Simulation summary

[r²SCAN+rVV10] UGaBr6 (space group #12): magnetic moment = 0.0 μB per atom
[r2SCAN meta-GGA] AuPt2Fe (space group #123): magnetic moment = 1.0 μB per atom
[r2SCAN meta-GGA] CoTi2 (space group #63): magnetic moment = 0.0 μB per atom
[r²SCAN+rVV10] NbMo2Te6 (space group C2/m): magnetic moment = 0.0 μB per atom
[r²SCAN+U+rVV10] Ga2MnCl8 (space group #12): magnetic moment = 0.0 μB per atom
[r²SCAN+U] Mn3NiO8 (space group #166): magnetic moment = 0.0 μB per atom
[r2SCAN meta-GGA] NiTiGe2 (space group #129): magnetic moment = 0.1 μB per atom
[r2SCAN meta-GGA] CeGdS2 (space group R-3m): magnetic moment = 0.0 μB per atom